The reaction C2H5S* → C2H5* + S* at a full inhibitor layer of diethyl disulfide (bound by Et2S2 → 2 C2H5S*; 2.7 per nm²) on clean W(110) (1.48 nm² cell) was studied in r2SCAN+rVV10, where its Bader charge on the reacting W atom in the transition state equals 0.32 e, its Bader charge on the reacting C atom in the transition state equals -0.22 e and its Bader charge on the reacting S atom in the transition state equals -0.74 e.